Computed values

When the (010) facet of Pd5Sn in Cmmm (11.4 Å film) is calculated with HISS, the calculated band gap is 0.0 eV. We ran DFT-HSE06 on the (10-10) facet of Ag5Al in P-3m1 (10.0 Å film) (remark: doubtful: it includes the strain energy of another functional's geometry) and found that its surface energy is 0.8 J/m². When full-Heusler Co2CrGa is calculated with DFT-r2SCAN, the density of states within about 0.4 eV of the Fermi level is 0.820 states/eV per atom, the spin polarisation near the Fermi level is 57.10 % and the largest spin moment on one atom is 1.699 μB. When the (001) surface of FeRh2Al8 in Immm (16.0 Å film) is calculated with DFT-HSE06 (remark: not the ground state; doubtful: it includes the strain energy of another functional's geometry), the surface energy is 1.8 J/m². We ran DFT-HSE06 on the (100) surface of SrMgGe in Pnma (11.6 Å film) (remark: doubtful: it includes the strain energy of another functional's geometry) and found that its surface energy is 1.1 J/m². When a sheet of MoVSe4 in Pm (1 layer) is calculated with TM, the work function is 5.4 eV. We ran HISS on the (100) facet of Ag3Mg4 in I4/mmm (8.3 Å film) (remark: doubtful: it includes the strain energy of another functional's geometry) and found that its surface energy is 1.0 J/m². We ran DFT-r2SCAN on the (100) surface of TeO2 in Ima2 (10.4 Å film) (remark: doubtful: the cells may differ in a second way, such as a distortion that only some of them made, so their differences needn't come from the stated change) and found that its surface energy is 0.4 J/m². When Hf on the Ta site (site 1 of 4) in C5Nb2Ta8 in P-1 (1 in 16) is calculated with DFT-r2SCAN, the substitution energy is -0.1 eV. When Ir on the Pt site in PtRh2 in P-3m1 (1 in 9) is calculated with DFT-r2SCAN, the density of states within about 0.4 eV of the Fermi level is 1.462 states/eV per atom. We ran r2SCAN+SOC on the (001) facet of GeSc3Te2 in Fddd (6.0 Å film) and found that its density of states within about 0.2 eV of the Fermi level is 0.546 states/eV per atom. We ran HSE06+D3(BJ) on a 2D sheet of O7SeTe2 in Pmn2_1 (2 layers) and found that its calculated smallest direct gap is 4.758 eV and its hole mass (harmonic mean over directions) is 1.280 m_e. We ran HSE03 on the (110) surface of Nb2MnPd in P4/mmm (4.1 Å film) and found that its work function is 4.3 eV. When As3Pd4Ru4Sb in P-43m is calculated with MS-B86bl, the density of states within about 0.4 eV of the Fermi level is 0.541 states/eV per atom and the energy of mixing from RuPdSb and RuPdAs in the F-43m structure is 11.93 meV/atom. We ran DFT-PBEsol on WC-type ZrSe in P-6m2 and found that its density of states within about 0.2 eV of the Fermi level is 0.110 states/eV per atom. We ran DFT-HSE06 on RhPtPd6 in P4/mmm and found that its density of states within about 0.4 eV of the Fermi level is 1.150 states/eV per atom. When the (10-10) facet of Ga2InRhSc4 in R-3m (4.1 Å film) is calculated with DFT-PBEsol, the work function is 3.5 eV. We ran DFT-PBEsol on a neutral Mn vacancy defect (site 2 of 2) in MnNa2Se4Si in P-4 (32-atom cell, from the pure elements) and found that its formation energy is 1.0 eV. We ran r2SCAN+rVV10 on Zn on the Pt site (site 2 of 2) in Pt3Si in Pnma (1 in 24) and found that its density of states within about 0.4 eV of the Fermi level is 0.313 states/eV per atom. When Ag2Pt2Ta in Cm is calculated with DFT-r2SCAN, the formation energy is -0.3 eV per atom. We ran DFT-r2SCAN on Ru on the Ni site in rhombohedral LaNiO3 (12.5% Ru) (remark: doubtful) and found that its density of states within about 0.4 eV of the Fermi level is 0.130 states/eV per atom. When the (100) facet of β-BW (7.9 Å film) is calculated with r2SCAN+rVV10, the work function is 4.9 eV. When the (100) surface of CeIrGe3 in I4mm (8.7 Å film) is calculated with DFT-PBEsol, the magnetic moment is 0.1 μB per atom. We ran OFR2 on Cd on the Ga site (next to 1 Ga and 3 Se) in a sheet of Ga3SSeTe (1 in 18) and found that its calculated gap between filled and empty levels is 0.000 eV. When N5Nb2Ta2 in Cm is calculated with DFT-r2SCAN, the volume is 11 Å³ per atom. We ran DFT-PBEsol on the (101) facet of PdRh4Ta5 in P4/mmm (5.6 Å film) (remark: doubtful) and found that its density of states within about 0.2 eV of the Fermi level is 1.061 states/eV per atom. When V substituting for S in CaSO4 in P6422 (1 in 6) is calculated with DFT-PBEsol, the substitution energy is 0.0 eV. We ran DFT-PBEsol on CoNi2Pt in P4mm and found that its magnetic moment is 0.8 μB per atom. We ran BEEF-vdW on V substituting for Cr in MgCrPd6 in Pmmm (1 in 4) and found that its density of states within about 0.4 eV of the Fermi level is 0.960 states/eV per atom, its spin polarisation near the Fermi level is 2.54 % and its largest spin moment on one atom is 3.172 μB. When the (110) facet of FeSc5 in C2/m (12.2 Å film) is calculated with DFT-r2SCAN, the work function is 2.8 eV. When a neutral N vacancy defect (site 1 of 3) in C2N5Zr7 in P-1 (28-atom cell) is calculated with DFT-HSE06, the density of states within about 0.4 eV of the Fermi level is 0.246 states/eV per atom. We ran r2SCAN+rVV10 on a neutral Sb-on-In antisite in Al3As2InSb2 in R3m (32-atom cell, from the pure elements) and found that its formation energy is 2.3 eV.